DFT results

Formula & Case & Functional & Remark & Result \\
\hline
amorphous In-Ga-Zn oxide (In:Ga:Zn = 3:2:1) & O atom (bonded to 3 In and 1 Ga; 3.86 Å from the defect) at interstitial H (charge +1; as a hydroxyl; nearest metals Ga at 2.5 Å, In at 2.7 Å, Zn at 2.8 Å, Ga at 3.1 Å and In at 3.1 Å) & HSE06 on r2SCAN geometries & such values missed their lab check; a learned potential made the glass; includes a lasting rearrangement of the glass & ¹⁷O quadrupole coupling constant (C_Q) 3.39 MHz \\
amorphous Ga2O3 & O atom (bonded to 3 Ga at 1.84 to 1.97 Å), defect-free, quenched sample 6 & HSE06 on r2SCAN geometries & such values missed their lab check; a learned potential made the glass & ¹⁷O quadrupole coupling constant (C_Q) 7.32 MHz \\
amorphous oxide with a metal composition of In:Ga:Zn = 3:1:2 & O atom (bonded to 3 In and 1 Zn; 3.87 Å from the defect) at interstitial H (charge -1; as a hydroxyl; nearest metals Ga at 2.4 Å, Ga at 2.5 Å, In at 2.6 Å, In at 2.7 Å and Zn at 3.2 Å) & HSE06 on r2SCAN geometries & such values missed their lab check; a learned potential made the glass; it may ionize in a larger cell; metals trap two of the electrons, and in HSE06 such forms are almost never as stable as charge +1 & ¹⁷O quadrupole coupling constant (C_Q) 2.01 MHz \\
amorphous In-Ga oxide (In:Ga = 3:1) & O atom (bonded to 4 In; 2.72 Å from the defect) at an O vacancy with one H 3.2 Å away (charge -1; as H on metal; the missing O was bonded to 4 In; the metals nearest to the vacant site are In at 1.8 Å, In at 1.8 Å, In at 2.4 Å, In at 3.8 Å and In at 3.8 Å) & LAK on r2SCAN geometries & such values missed their lab check; a learned potential made the glass; metals trap two of the electrons, and in HSE06 such forms are almost never as stable as charge +1 & ¹⁷O quadrupole coupling constant (C_Q) 0.74 MHz \\
amorphous Ga-Zn oxide (Ga:Zn = 1:2) & O atom (bonded to 1 Ga and 2 Zn; 2.92 Å from the defect) at an O vacancy holding two H (charge 0; as two H on metals; the missing O was bonded to 1 Ga and 3 Zn; nearest metals Zn at 2.0 Å, Ga at 2.2 Å, Zn at 2.3 Å, Zn at 2.3 Å and Ga at 3.3 Å) & LAK on r2SCAN geometries & such values missed their lab check; a learned potential made the glass & ¹⁷O quadrupole coupling constant (C_Q) 4.06 MHz \\
indium zinc oxide (amorphous, 2 In per 1 Zn) & O atom (bonded to 2 In and 1 Zn; 3.68 Å from the defect) at an O vacancy (charge +2; the missing O was bonded to 1 In and 3 Zn; nearest metals Zn at 1.9 Å, Zn at 2.3 Å, Zn at 2.4 Å, In at 2.5 Å and In at 3.3 Å) & r²SCAN & such values missed their lab check; a learned potential made the glass & ¹⁷O quadrupole coupling constant (C_Q) 4.44 MHz; electric-field-gradient (EFG) asymmetry η 0.68 \\
amorphous Ga-Zn oxide (Ga:Zn = 2:1) & O atom (bonded to 3 Ga; 3.19 Å from the defect) at an O vacancy holding one H (charge +1; as H on metal; the missing O was bonded to 2 Ga and 1 Zn; nearest metals Ga at 1.7 Å, Zn at 1.8 Å, Ga at 3.0 Å, Zn at 3.3 Å and Ga at 3.5 Å) & LAK on r2SCAN geometries & such values missed their lab check; a learned potential made the glass & ¹⁷O quadrupole coupling constant (C_Q) 4.81 MHz \\
indium gallium oxide (amorphous, 1 In per 5 Ga) & O atom (bonded to 1 In and 3 Ga at 1.86 to 2.39 Å), no defects, quench #4 & r²SCAN & such values missed their lab check; a learned potential made the glass & ¹⁷O quadrupole coupling constant (C_Q) 3.68 MHz; electric-field-gradient (EFG) asymmetry η 0.73 \\
indium zinc oxide (amorphous, 5 In per 1 Zn) & O atom (bonded to 4 In; 2.93 Å from the defect) at an O vacancy with one H 2.1 Å away (charge -1; as H on metal; the missing O was bonded to 3 In; the metals nearest to the vacant site are In at 1.7 Å, In at 1.8 Å, In at 2.2 Å, In at 3.6 Å and In at 3.9 Å) & LAK on r2SCAN geometries & such values missed their lab check; a learned potential made the glass; the structure isn't a minimum in HSE06; metals trap two of the electrons, and in HSE06 such forms are almost never as stable as charge +1 & ¹⁷O quadrupole coupling constant (C_Q) 1.71 MHz \\
amorphous oxide with a metal composition of In:Ga:Zn = 1:2:1 & O atom (bonded to 1 In, 2 Ga and 1 Zn at 1.90 to 2.39 Å), no defects, quench #6 & HSE06 on r2SCAN geometries & such values missed their lab check; a learned potential made the glass & ¹⁷O quadrupole coupling constant (C_Q) 2.67 MHz \\
amorphous In-Ga-Zn oxide (In:Ga:Zn = 2:1:3) & O atom (bonded to 4 Zn; 3.16 Å from the defect) at an O vacancy (charge +2; the missing O was bonded to 1 Ga and 3 Zn; nearest metals Zn at 2.3 Å, Zn at 2.4 Å, Zn at 2.6 Å, Ga at 3.0 Å and Zn at 3.4 Å) & HSE06 on r2SCAN geometries & such values missed their lab check; a learned potential made the glass & ¹⁷O quadrupole coupling constant (C_Q) -3.47 MHz \\
amorphous InGaZnO4 of low density (4.75 g/cm³) & O atom (bonded to 2 In and 1 Zn; 3.00 Å from the defect) at two interstitial H from a split H2 (charge 0; as one H on metal and a hydroxyl; the metals nearest to either H are In at 1.7 Å, Zn at 2.4 Å, Zn at 2.4 Å, In at 2.8 Å and Zn at 3.4 Å) & HSE06 on r2SCAN geometries & such values missed their lab check; a learned potential made the glass; the structure isn't a minimum in HSE06 & ¹⁷O quadrupole coupling constant (C_Q) 4.15 MHz \\
amorphous oxide with a metal composition of In:Ga:Zn = 1:4:1 & O atom (bonded to 2 Ga and 1 Zn; 3.27 Å from the defect) at an O vacancy (charge 0; the missing O was bonded to 1 In, 2 Ga and 1 Zn; nearest metals Ga at 1.5 Å, Zn at 1.7 Å, Ga at 2.3 Å, In at 2.3 Å and Ga at 3.5 Å) & HSE06 on r2SCAN geometries & such values missed their lab check; a learned potential made the glass & ¹⁷O quadrupole coupling constant (C_Q) 5.52 MHz \\
amorphous oxide with a metal composition of In:Ga:Zn = 3:1:1 & O atom (bonded to 2 In and 1 Ga at 1.87 to 2.16 Å) (the lower in coupling of 2 such), no defects, quench #6 & HSE06 on r2SCAN geometries & such values missed their lab check; a learned potential made the glass & ¹⁷O quadrupole coupling constant (C_Q) 2.73 MHz \\
amorphous In-Zn oxide (In:Zn = 1:2) & O atom (bonded to 2 In and 2 Zn; 3.64 Å from the defect) at interstitial H (charge -1; as a hydroxyl; nearest metals Zn at 2.3 Å, Zn at 2.4 Å, In at 2.8 Å, Zn at 3.0 Å and In at 3.0 Å) & LAK on r2SCAN geometries & such values missed their lab check; a learned potential made the glass; it may ionize in a larger cell; metals trap two of the electrons, and in HSE06 such forms are almost never as stable as charge +1; the sign means little, as η is near 1 & ¹⁷O quadrupole coupling constant (C_Q) -1.86 MHz \\
amorphous oxide with a metal composition of In:Ga:Zn = 1:3:6 & O atom (bonded to 2 Ga and 1 Zn at 1.81 to 2.04 Å), no defects, quench #7 & HSE06 on r2SCAN geometries & such values missed their lab check; a learned potential made the glass; the sign means little, as η is near 1 & ¹⁷O quadrupole coupling constant (C_Q) 4.69 MHz \\